Calculated properties

HfNi2Si2 (I4/mmm), Pd substituting for Si, 10% Pd
functional: HSE
electronic density of states near the Fermi level (within about 0.4 eV): 0.424 states/eV per atom

ZrSe (Cmcm)
functional: optB86b-vdW
computed VBM–CBM gap: 0.0 eV

trigonal Al1 Co1 Fe7 Nb3 (P3m1, trigonal)
functional: HSE
remark: not the ground state
electronic density of states near the Fermi level (within about 0.4 eV): 0.427 states/eV per atom
spin polarisation near the Fermi level: 24.66 %
largest local spin magnetic moment μ$_{spin}$: 3.026 Bohr magnetons

FeNi2O4 (Fd-3m), Mg substituting for Ni, 25% Mg
functional: GGA-PBEsol
remark: doubtful
spin polarisation near the Fermi level: -41.24 %

rhombohedral Ba3 Ge2 O9 Si1 (R$\bar{3}$m, rhombohedral)
functional: HSE
computed VBM–CBM gap: 3.6 eV

trigonal Al1 Ga1 N3 Sc1 (P3m1, trigonal), scandium-site titanium, 1 out of 4
functional: GGA-PBEsol
remark: doubtful
total magnetic moment per cell: 0.122 Bohr magnetons
largest local spin magnetic moment μ$_{spin}$: 0.066 Bohr magnetons

rhombohedral Mo1 O11 Ta2 W1 (R3m, rhombohedral), two-dimensional crystal, 1-layer slab
functional: rVV10
remark: doubtful
harmonic mean of the directional hole effective masses: 2.229 mₑ

tetragonal Al2 Cu1 Pt3 (P4/mmm, tetragonal), neutral copper-on-aluminum antisite defect, supercell size: 24 atoms
functional: r2SCAN+SOC
electronic density of states near the Fermi level (within about 0.4 eV): 0.264 states/eV per atom

tetragonal O6 Ta1 Ti2 (P4$_{2}$/mnm, tetragonal), (001) face, film thickness 13.4 Å
functional: PBEsol+DMFT
maximum PM-phase persistent d-shell moment: 0.870 Bohr magnetons
max. instantaneous d moment: 1.369 Bohr magnetons

tetragonal Ga5 Mn2 Ti1 (I4/mmm, tetragonal)
functional: GGA-PBEsol
electronic density of states near the Fermi level (within about 0.2 eV): 0.427 states/eV per atom
spin polarisation near the Fermi level: -3.18 %
polycrystalline shear modulus in the Voigt-Reuss-Hill approximation: 78.83 GPa
isotropic Young's modulus in the Voigt–Reuss–Hill (VRH) scheme: 196.6 GPa
elastic stiffness c11: 220.1 GPa
elastic stiffness c12: 96.15 GPa

rhombohedral Ca2 Ir3 Si1 (R$\bar{3}$m, rhombohedral), neutral calcium vacancy, supercell size: 24 atoms
functional: r²SCAN
average outward breathing displacement of the defect's nearest neighbours: -0.032 Å
maximum host-atom displacement: 0.449 Å

monoclinic Nb1 Ru6 Ta5 (C2/m, monoclinic), neutral ruthenium vacancy (next to 2 Nb, 5 Ru and 6 Ta), supercell size: 24 atoms
functional: GGA-PBEsol
electronic density of states near the Fermi level (within about 0.4 eV): 0.697 states/eV per atom

U3ReO12 (Im-3m)
functional: GGA-PBEsol
bulk modulus K: 163 GPa

tetragonal Mg7 Sn1 (I4/mmm, tetragonal), tin-site aluminum, 1 out of 9
functional: r²SCAN
electronic density of states near the Fermi level (within about 0.4 eV): 0.367 states/eV per atom

trigonal C2 N3 Nb4 W1 (P3m1, trigonal)
functional: GGA-PBEsol
elastic stiffness c33: 758.5 GPa
elastic stiffness c44: 168.3 GPa
Voigt-Reuss-Hill Poisson ratio ν$_{VRH}$: 0.254

cubic Co1 Mg1 Ru1 Si1 (F$\bar{4}$3m, cubic), neutral cobalt-on-ruthenium antisite defect, 32-atom cell, chemical potentials of the pure elements
functional: SOGGA
formation energy E$_{f}$: -0.1 eV

triclinic ordered Zr$_{0.5}$Ti$_{0.5}$Se$_{1.25}$Te$_{0.75}$ (P1, triclinic)
functional: mBEEF
electronic density of states near the Fermi level (within about 0.4 eV): 0.329 states/eV per atom

monoclinic ordered Y$_{2}$NiSi$_{0.5}$Ge$_{1.5}$ (Cm, monoclinic)
functional: PET-OMat-S (machine-learned potential)
mean atomic volume: 20 A^3/atom

tetragonal Ge1 La1 N1 Pd1 (P4/nmm, tetragonal)
functional: PET-MAD-S 1.6 (machine-learned potential)
lowest optical phonon frequency at Γ (imaginary shown as negative): 67.94 cm⁻¹

orthorhombic Al2 Au2 Zn1 (Pmmn, orthorhombic), (010) face, film thickness 6.5 Å
functional: GGA-PBEsol
remark: doubtful
electronic density of states near the Fermi level (within about 0.2 eV): 0.308 states/eV per atom

rhombohedral Mg1 P1 Se3 (R$\bar{3}$, rhombohedral), two-dimensional crystal, 3-layer
functional: r2SCAN+D3(BJ)
ionization potential: 6.3 eV

tetragonal Al4 Pd1 Pt3 Sr2 (P$\bar{4}$m2, tetragonal)
functional: DFT-LDA
electronic density of states near the Fermi level (within about 0.4 eV): 0.496 states/eV per atom

tetragonal Al5 Mo2 Ru1 (P4/mmm, tetragonal), neutral aluminum-on-molybdenum antisite defect (next to 12 Al), supercell size: 32 atoms
functional: HSE12s
electronic density of states near the Fermi level (within about 0.4 eV): 0.430 states/eV per atom

monoclinic Ag2 As1 Mn2 S6 (C2/m, monoclinic), (110) face, film thickness 5.1 Å
functional: HSE
remark: not the ground state; doubtful: it includes the strain energy of another functional's geometry
γ$_{surf}$: 0.2 J/m^2

monoclinic Ge1 Si5 (P2$_{1}$/m, monoclinic), (010) face, hydrogen-terminated film, 5.8 Å thick
functional: HSE03
ionization potential: 5.1 eV

monoclinic C2 Ta1 Ti1 (P2/m, monoclinic), titanium-site vanadium (site 2 of 2), 1 out of 6
functional: SOGGA
remark: doubtful: it includes the strain energy of another functional's geometry
ΔE$_{sub}$: 1.2 eV

tetragonal Hf4 N4 Ta1 (I4/m, tetragonal), (001) face, film thickness 6.8 Å
functional: GGA-PBEsol
γ$_{surf}$: 1.9 J/m^2

BaMg11Zn (C2/m)
functional: optB88-vdW
electronic density of states near the Fermi level (within about 0.4 eV): 0.410 states/eV per atom

tetragonal Au2 In1 (I4/mcm, tetragonal), (101) face, film thickness 13.6 Å
functional: HSE12s
vacuum work function: 4.6 eV

monoclinic S5 Ta1 Te3 W3 (Pm, monoclinic), neutral tantalum-on-tellurium antisite defect (site 2 of 3), 24-atom cell, chemical potentials of the pure elements
functional: HSE
remark: doubtful: it includes the strain energy of another functional's geometry
formation energy E$_{f}$: 2.7 eV

Ba3CaMg2 (P4/mmm), (110) surface, 9.0 Å film
functional: PET-OMat-S (machine-learned potential)
γ$_{surf}$: 0.3 J/m^2

Cd2SnO4 (Pbam), V substituting for Sn, 1 in 4
functional: PBEsol+U
total magnetic moment per cell: 1 Bohr magnetons
largest local spin magnetic moment μ$_{spin}$: 1.037 Bohr magnetons